DFT results

a-In–Ga–Zn–O with cation ratio In:Ga:Zn = 2:2:1, O atom (bonded to 2 In and 2 Ga at 2.09 to 2.25 Å), defect-free, melt-quenched sample 7
functional: HSE06 on r2SCAN geometries
remark: such values missed their lab check; a learned potential made the glass
¹⁷O C_Q: 3.15 MHz

MnP-type NiSi (110) twin boundary with Mn in place of Si, number of solute atoms per unit GB area = 1.47 nm⁻²
functional: LDA + Landauer transport
remark: the same calculation in r2SCAN missed its lab check on pure metals' clean boundaries; what a magnetic solute adds depends strongly on the functional; may not be converged
solute contribution to the specific grain boundary resistance: 0.17 fΩ m²
specific resistance: 1.31 fΩ m²
average probability of electron reflection: 44.9 %
areal Landauer conductance: 0.3417 ×10¹⁵ S/m²

silanol-terminated SiO2(101) in the α-cristobalite structure, α_OH = 4.9 OH/nm² (single silanols only), reaction In-O-H* + Hf(NMe2)4 → In-O-Hf(NMe2)3* + HNMe2 (next cycle's ligand exchange; following O-H* + InMe3 → O-InMe2* + CH4 and then O-InMe2* + H2O → O-InMe(OH)* + CH4 and then O-InMe(OH)* + H2O → O-In(OH)2* + CH4; the grafted In is bonded to one O and one OH of the surface), A = 1.63 nm² per surface cell
functional: r2SCAN+rVV10
remark: not checked against measurements
pre-reaction adsorption energy, negative when bound: -2.30 eV
E_rxn (separated products vs. separated reactants): -1.44 eV
E(separated products, best site found) − E(separated reactants): -1.71 eV
product-complex energy relative to the separated reactants (products adsorbed, not yet desorbed): -2.91 eV
desorption energy of the gaseous product: 1.47 eV

B diffusion along the Σ5 (310)[001] symmetric tilt grain boundary in bcc W
functional: DFT-PBEsol
remark: the same calculation in r2SCAN missed its lab check
segregation energy relative to the most stable site in bulk W (negative = favourable): -4.24 eV

W(CH2)(CH3)* dissociation to W(CH3)* + CH2* on Si-terminated WSi2(112) (tetragonal phase)
functional: rev-vdW-DF2
remark: this method missed its lab check
E_a from the adsorbed reactant: 1.22 eV

TiB2 (space group P6/mmm), dissolved Mo, rich limits set by the pure elements or spontaneous vacancies, ignoring other compounds
functional: DFT-r2SCAN
remark: this method missed its lab check; may not be converged with the cell's size; this route is in doubt
equilibrium E_a for Ti-vacancy-assisted diffusion from the ground-state site, Ti-rich: 11.94 eV
activation energy for Ti-vacancy-mediated diffusion at equilibrium under B-rich conditions, referenced to the most stable site: 8.58 eV

amorphous indium zinc oxide with an atomic In:Zn ratio of 1:1, H atom (neighbours Zn at 1.76 Å (which has 4 O), Zn at 1.83 Å (4 O); nearest O at 2.39 and 2.43 Å) with the most spin in its sphere at interstitial H (charge 0; as H on metal; nearest metals Zn at 1.8 Å, Zn at 1.8 Å, In at 2.9 Å, In at 3.0 Å and Zn at 3.2 Å)
functional: DFT-r2SCAN
remark: a learned potential made the glass; the structure isn't a minimum in HSE06; this form is never the stable one in HSE06
one-third of the trace of the ¹H hyperfine tensor: 738 MHz
smallest-magnitude principal value of the ¹H hyperfine tensor: 735 MHz
¹H A-tensor principal value (middle by absolute value): 739 MHz
largest-magnitude principal value of the ¹H hyperfine tensor: 740 MHz

one added water molecule (whole or as two hydroxyls) in amorphous In-Ga oxide (In:Ga = 1:2), at a site beside a void where it rests at charge 0 as two hydroxyls, with O bonded to Ga at 1.86 Å, Ga at 2.09 Å, and O bonded to Ga at 1.89 Å, Ga at 2.07 Å, Fermi level at the conduction band minimum, against water vapour
functional: DFT-r2SCAN
remark: a learned potential made the glass; not checked against measurements, and a related check on crystals missed; without dispersion; one site in one model
defect formation energy, q = 0: -1.25 eV

BMe3 adsorbed on bare RuAl(110), coverage 1.00 per nm², intact
functional: r2SCAN+rVV10
surface deformation energy: 0.16 eV
adsorbate deformation energy: 1.26 eV
interaction energy of the deformed adsorbate and surface: -2.65 eV
nonlocal dispersion contribution to the adsorption energy: -0.48 eV

Rh thermal ALD on Rh(111) with a RhCp(C2H4)2–O2–NH3 pulse sequence, doses: 10 Pa for 2 s then 100 Pa for 10 s then 100 Pa for 10 s, with 5 s purges
functional: a mean-field microkinetic model on r2SCAN+rVV10//rev-vdW-DF2 (worse than guessing on published processes)
remark: this model missed its lab check; the model has no sink for the precursor's carbon, so any that stays limits growth; no sign that the precursor is stable; the slab's lower magnetic state isn't used
T_max of the ALD window (temperature scan from 50 to 400 °C): 400 °C

Ir substituting for Al at the metastable form of the coincidence interface of IrAl(110) with O-terminated α-quartz SiO2(0001), interface area per antisite atom 1.27 nm², commensurate at 10:6 surface cells, 0° twist, SiO2 strains 1.4% / -0.6%
functional: DFT-PBEsol
remark: not checked against measurements; an idealized interface, with no sites tried inside the SiO2; the partner has distorted; the clean interface may be only metastable
segregation energy at the most stable site, relative to a substitutional site in bulk IrAl (negative = favorable segregation): -1.16 eV

clean (111) surface of copper, reaction HCOOH → CHO2* + H* (by C-H scission), at a gas pressure of 10 Pa, in a 0.88 nm² simulation cell
functional: transition-state theory on optB88-vdW//r2SCAN+rVV10
remark: r2SCAN+rVV10 missed its lab check on sticking probabilities; with estimated vibrations
log10[k(250 °C)/s⁻¹] for the adsorbed precursor state reacting: 2.1

RP-phase Sr4Ti3O10 with 1 Sn_Ti per 2 f.u., C2/m, stress-free
functional: r2SCAN+rVV10
remark: not checked against measurements
maximum O displacement from the ideal position: 0.35 Å

surface dissociation step CH2CHCH* + * → CHCHCH* + H* on N/Ti-terminated TiN(100)
functional: RPBE//rev-vdW-DF2
E_a from the adsorbed reactant: 1.72 eV

gaseous GeH3F, name: fluorogermane
functional: CCSD(T)//ωB97X-D3(BJ)
remark: not checked against measurements; the ion is at best metastable
adiabatic electron affinity: -0.52 eV
anion VDE: 1.38 eV

aluminium (space group Fm-3m), cleavage along a (111) plane doped with Mo at Al sites, Γ_Mo = 3.63 nm⁻² (1 per 4 primitive 2D cells), cell charge q = 0, cleaved between atomic planes spaced by 2.30 Å
functional: r2SCAN+rVV10 on r2SCAN geometries
remark: the same calculation in r2SCAN missed its lab check
change in relaxed work of separation per Mo atom (bulk-to-surface segregation energy, negative if embrittling): 0.49 eV
relative shift of the relaxed separation work from the pure-crystal value: 13.1 %